First-principles data

| Formula | Symmetry | Theory | Result |
|---|---|---|---|
| orthorhombic CdCaNa2Sb2 | Pmc21 | r2SCAN+rVV10 | shear modulus of elasticity 19 GPa; elastic modulus (E) 47 GPa |
| TiPd2Cd | Fm-3m | r2SCAN | ΔEf -0.5 eV/atom |